Compound & System & Functional & Remark & Result \\
\hline
adsorbate-free cubic-phase TaN(100) with structural distortion & N atom (in C6H18N3Sn; bonded to 2 C and Sn) of reacted Sn(NMe2)4 (split into C6H18N3Sn (on Ta) and C2H6N (on Ta)), adsorbed at a surface density of 0.65 × 10¹⁴ per cm² & RPBE ΔSCF on r2SCAN+rVV10 geometries & its lab check passed, but had no case like this; the thin slab distorts; the surface is metastable, as it has a lower form; the slab is probably too thin, so it may be 0.4 eV off; other products may be lower; the hole is probably overscreened in this small cell & E$_{B}$(N 1s) (E$_{F}$ = 0, calibrated to one experimental line) 398.79 eV; E$_{B}$(N 1s) − E$_{B}$(substrate N 1s) 0.34 eV \\
clean InP(110) & N atom (bonded to 3 H, and to In of the surface) of intact adsorbed NH3, adsorbed at a surface density of 0.68 × 10¹⁴ per cm² & PBEsol ΔSCF on r2SCAN+rVV10 geometries & its lab check passed, but had no case like this & N 1s BE (vs. E$_{vac}$ of the adsorbate-free surface, one-point calibration to experiment) 405.03 eV \\
fluorinated monoclinic HfO$_{2}$($\bar{1}$11) with a surface F density of 18.3 × 10¹⁴ cm⁻² & N atom (bonded to 2 C and Ta, and to Hf of the surface; N-C 1.49 Å, N-Ta 2.08 Å, N-surface Hf 2.36 Å) of intact adsorbed Ta(NMe2)5, adsorbed at a surface density of 0.76 × 10¹⁴ per cm² & HSE06 ΔSCF on r2SCAN+rVV10 geometries & its lab check passed, but had no case like this; the surface is metastable, as it has a lower form; a bond of the surface opens & N 1s BE (vs. E$_{vac}$ of the adsorbate-free surface, one-point calibration to experiment) 406.52 eV \\
clean GaN(10$\bar{1}$0) & surface N atom (bonded to 3 Ga, and to Al of the adsorbate; 0.1 Å above the adsorbate-free surface's top heavy atom) beside intact adsorbed AlMe3, adsorbed at a surface density of 1.01 × 10¹⁴ per cm² & HSE06 ΔSCF on r2SCAN+rVV10 geometries & its lab check passed, but had no case like this; partly dissociated, with a bond stretched by over 18%; at best metastable, as a reacted form is lower & N 1s BE (vs. E$_{vac}$ of the adsorbate-free surface, one-point calibration to experiment) 402.23 eV; E$_{B}$(N 1s) − E$_{B}$(substrate N 1s) 0.44 eV \\
OH/H-terminated Si(100)-(2×1) (one of each per dimer, all OH on the same side of the dimer row) & N atom (in a molecule with no bond to the surface; bonded to 2 C and Hf; one of 3 alike) of intact adsorbed HfCp(NMe2)3, adsorbed at a surface density of 0.85 × 10¹⁴ per cm² & r2SCAN ΔSCF on r2SCAN+rVV10 geometries & its lab check passed, but had no case like this; the surface is metastable, as it has a lower form & N 1s BE (vs. E$_{vac}$ of the adsorbate-free surface, one-point calibration to experiment) 402.94 eV \\
bare β-Si3N4(0001) & surface N atom (bonded to Si, and to C of the adsorbate; 1.3 Å above the adsorbate-free surface's top heavy atom) beside reacted CF4 (split into CF2 (on N) and 2 × F (on Si)), coverage 0.67 per nm² & HSE06 ΔSCF on r2SCAN+rVV10 geometries & its lab check passed, but had no case like this; the surface is metastable, as it has a lower form; other products may be lower & N 1s BE (vs. E$_{vac}$ of the adsorbate-free surface, one-point calibration to experiment) 404.18 eV; E$_{B}$(N 1s) − E$_{B}$(substrate N 1s) 1.52 eV \\
pristine α-Al$_{2}$O$_{3}$(0001) & N atom (bonded to 2 C and Ta, and to Al of the surface; N-C 1.49 Å, N-Ta 2.22 Å, N-surface Al 1.99 Å) of intact adsorbed Ta(NMe2)5, adsorbed at a surface density of 0.73 × 10¹⁴ per cm² & HSE06 ΔSCF on r2SCAN+rVV10 geometries & its lab check passed, but had no case like this; partly dissociated, with a bond stretched by over 18%; at best metastable, as a reacted form is lower & N 1s BE (vs. E$_{vac}$ of the adsorbate-free surface, one-point calibration to experiment) 404.38 eV \\
clean C54-TiSi$_{2}$(001) & N atom (in C2H6N; bonded to 2 C, and to Ti of the surface) of reacted ZrCp(NMe2)3 (split into C9H17N2Zr (on Si and Ti) and C2H6N (on Ti)), adsorbed at a surface density of 0.64 × 10¹⁴ per cm² & PBEsol ΔSCF on r2SCAN+rVV10 geometries & its lab check passed, but had no case like this; the thin slab distorts; the surface is metastable, as it has a lower form; other products may be lower & E$_{B}$(N 1s) (E$_{F}$ = 0, calibrated to one experimental line) 398.02 eV \\
clean AlN(10$\bar{1}$0) & N atom (in C2H6N; bonded to 2 C, and to Al of the surface) of reacted HfCp(NMe2)3 (split into C9H17HfN2 (on Al and N) and C2H6N (on Al)), adsorbed at a surface density of 0.59 × 10¹⁴ per cm² & HSE06 ΔSCF on r2SCAN+rVV10 geometries & its lab check passed, but had no case like this; other products may be lower & N 1s BE (vs. E$_{vac}$ of the adsorbate-free surface, one-point calibration to experiment) 402.25 eV; E$_{B}$(N 1s) − E$_{B}$(substrate N 1s) 1.13 eV \\
(111) surface of TiN with a full NH overlayer where the next nitrogen layer would lie & surface N atom (bonded to 3 Ti, and to Si of the adsorbate; 0.1 Å above the adsorbate-free surface's top heavy atom) beside the adsorbed product of the step N-H* + SiH2(NEt2)2 → N-SiH2(NEt2)* + HNEt2, adsorbed at a surface density of 1.08 × 10¹⁴ per cm² & r2SCAN ΔSCF on r2SCAN+rVV10 geometries & its lab check passed, but had no case like this; an idealized termination; the product may have lower forms & E$_{B}$(N 1s) (E$_{F}$ = 0, calibrated to one experimental line) 396.42 eV; E$_{B}$(N 1s) − E$_{B}$(substrate N 1s) -0.79 eV; ΔBE_initial(N 1s) vs. substrate peak -1.19 eV; ΔBE_final(N 1s) vs. substrate peak 0.40 eV \\
amorphous InGaZnO$_{4}$ surface with OH at an areal density of 6.9 nm⁻² & N atom (bonded to 2 C and In, and to Ga of the surface; one of 2 alike) of intact adsorbed In(NMe2)3, adsorbed at a surface density of 0.86 × 10¹⁴ per cm² & PBEsol ΔSCF on r2SCAN+rVV10 geometries & its lab check passed, but had no case like this; one small patch, and a learned potential made the glass; the surface is metastable, as it has a lower form & N 1s BE (vs. E$_{vac}$ of the adsorbate-free surface, one-point calibration to experiment) 403.99 eV \\
Ru(0001), with a full layer of H in fcc hollows & N atom (in C12H33HfN4, which has no bond to the surface; bonded to H, 2 C and Hf) of reacted Hf(NEtMe)4 (turned into C12H33HfN4 (with H from the slab, with no bond to the surface)), coverage 0.63 per nm² & RPBE ΔSCF on r2SCAN+rVV10 geometries & its lab check passed, but had no case like this; other products may be lower; the hole is probably overscreened in this small cell & E$_{B}$(N 1s) (E$_{F}$ = 0, calibrated to one experimental line) 400.54 eV \\
α-cristobalite SiO2(101) with 4.9 single silanols per nm² & N atom (in C10H24N3O3W; bonded to C and W; one of 2 alike) of the adsorbed product of the step O-W(NtBu)2(NMe2)* + O3 → O-W(NtBu)2(NMeCH2-OOOH)* (earlier: W(NtBu)2(NMe2)2 binds at O-H and loses NMe2 as HNMe2), coverage 0.61 per nm² & PBEsol ΔSCF on r2SCAN+rVV10 geometries & its lab check passed, but had no case like this; the product may have lower forms & N 1s BE (vs. E$_{vac}$ of the adsorbate-free surface, one-point calibration to experiment) 403.01 eV \\
adsorbate-free Cu(110) & N atom (in H3N2; bonded to 2 H and N, and to Cu of the surface) of the adsorbed product of the step N2H4 → NHNH2* + H* (N2H4 dissociates at a bond to H), adsorbed at a surface density of 0.93 × 10¹⁴ per cm² & RPBE ΔSCF on r2SCAN+rVV10 geometries & the product may have lower forms & E$_{B}$(N 1s) (E$_{F}$ = 0, calibrated to one experimental line) 400.29 eV \\
adsorbate-free Mo(110) & N atom (bonded to 2 C and Mo) of intact adsorbed Mo(NMe2)4, adsorbed at a surface density of 0.89 × 10¹⁴ per cm² & RPBE ΔSCF on r2SCAN+rVV10 geometries & its lab check passed, but had no case like this; partly dissociated, with a bond stretched by over 18% & E$_{B}$(N 1s) (E$_{F}$ = 0, calibrated to one experimental line) 397.95 eV \\